With HSE, we obtain for Ti5Ru6Sb [Immm] a density of electronic states g(E) within roughly 0.4 eV on either side of the Fermi level of 0.404 states/eV per atom.
With GGA-PBEsol, we obtain for the (11-20) surface of TaW2MoN4 [P-6m2] (4.3 Å film) a surface energy σ of 2.84 J/m2.
Calculations on Sn5Ge3Si4 [No. 6] with HISS yield a density of electronic states g(E) within roughly 0.4 eV on either side of the Fermi level of 0.023 states/eV per atom.
Calculations on Ni8Zn3Hg3Ge2 [No. 38] with LAK yield a density of electronic states g(E) within roughly 0.4 eV on either side of the Fermi level of 0.567 states/eV per atom.